DFT results

rev-vdW-DF2 run on α-cristobalite SiO2(101) with 4.9 single silanols per nm², band of the symmetric C-H stretch of CH3 bonded to C (one mode per cell) at the reacting site after the step O-SiMe3* + ZnEt2 → O-ZnEt* + SiMe3Et (earlier: SiMe3(NMe2) binds at O-H and loses NMe2 as HNMe2), 1.6 nm² cell (remark: not checked against measurements; the product may have lower forms) finished: infrared band strength per cell for out-of-plane polarisation = 0.4 km/mol